Computed values

Task: estimate the PBEsol result for orthorhombic CMoNTi3 (space group Imm2).
Answer: N(E) within ~0.2 eV of E_F 0.486 states/eV per atom, Voigt–Reuss–Hill shear modulus 105.8 GPa, polycrystalline Young's modulus (Hill) 269.4 GPa, ħω_p (directional average) 3.270 eV, direction-averaged ρλ 16.24 10⁻¹⁶ Ω m² and isotropic Poisson ratio (VRH) 0.273

Q: What does HSEsol give for trigonal HfNW (space group P31m)?
A: The N(E) within ~0.2 eV of E_F is 0.227 states/eV per atom.

Task: estimate the r2SCAN result for TaNbRu3Co3 (space group P4mm).
Answer: N(E) within ~0.2 eV of E_F 1.001 states/eV per atom

Task: estimate the HSE06 result for ZrTaV2Ge2 (space group P4mm).
Answer: N(E) within ~0.2 eV of E_F 0.280 states/eV per atom

Q: What does PBEsol give for orthorhombic Rh3V2 (space group Immm) (at 16 GPa)?
A: The N(E) within ~0.2 eV of E_F is 1.014 states/eV per atom.

Q: What does rSCAN give for trigonal HfS3TeZr (space group P3m1) (+1% biaxial strain in the (0001) plane)?
A: The N(E) within ~0.2 eV of E_F is 0.201 states/eV per atom.

Q: What does TPSS give for tetragonal Al3MnRh2 (space group P4/mmm)?
A: The N(E) within ~0.2 eV of E_F is 0.322 states/eV per atom, the spin polarization near the Fermi level is 2.07 % and the maximum atom-resolved spin moment is 2.330 μ_B.

Task: estimate the r2SCAN+SOC result for tetragonal LaMgPt (space group P4/nmm).
Answer: N(E) within ~0.2 eV of E_F 0.635 states/eV per atom

Task: estimate the HSE06 result for BaRh3Ge2 (space group P6/mmm) (remark: doubtful: differences from other cells or methods may come from unequal k-meshes, smearings or other settings).
Answer: N(E) within ~0.2 eV of E_F 0.267 states/eV per atom

Task: estimate the MVS result for tetragonal Au3W2Zn (space group P4/mmm).
Answer: N(E) within ~0.2 eV of E_F 0.619 states/eV per atom

Q: What does SCAN give for beta-Ge2Mo (space group I4/mmm)?
A: The N(E) within ~0.2 eV of E_F is 0.117 states/eV per atom.

Q: What does r2SCAN+SOC give for monoclinic C3MoW2 (space group Cm)?
A: The N(E) within ~0.2 eV of E_F is 0.163 states/eV per atom.